DFT results

PBEsol + transition-state theory with r2SCAN vibrations predicts that Al1 Zr1 in Cmcm, #63 (0.2 at% Al above stoichiometry) (remark: the same calculation in r2SCAN missed its lab check on diffusion in compounds; a lower path may exist) has an E_a of the net-transport (non-tracer) diffusivity of Zr along b at 300 °C of 3.90 eV, a lg D of Zr parallel to b at 100 °C, mass-transport diffusivity rather than tracer diffusivity, D in cm² s⁻¹ of -55.8, a lg D of Zr parallel to b at 300 °C, mass-transport diffusivity rather than tracer diffusivity, D in cm² s⁻¹ of -37.6 and a lg D of Zr parallel to b at 400 °C, mass-transport diffusivity rather than tracer diffusivity, D in cm² s⁻¹ of -32.5.
r2SCAN + transition-state theory with r2SCAN vibrations predicts that Al3 Zr4 in P6/mmm, #191 (0.2 at% Zr above stoichiometry) (remark: this method missed its lab check on diffusion in compounds; leaves out a mechanism that could be faster; uses lower magnetic states in which it wasn't relaxed; a lower path may exist) has an activation energy for net-transport (non-tracer) diffusion of Zr in the basal plane at 300 °C of 2.44 eV, a log10[D_Zr (cm² s⁻¹)] for net mass transport, not tracer diffusion, at 100 °C, ⊥ c of -38.9, a log10[D_Zr (cm² s⁻¹)] for net mass transport, not tracer diffusion, at 300 °C, ⊥ c of -27.4, a log10[D_Zr (cm² s⁻¹)] for net mass transport, not tracer diffusion, at 400 °C, ⊥ c of -24.2, a frequency factor D_0 for net zirconium transport perpendicular to the c axis (not tracer diffusion) of 1e-06 cm²/s and a basal-plane activation volume ΔV* of the net-transport diffusion coefficient of Zr (not the tracer coefficient) of 0.65 atomic volumes.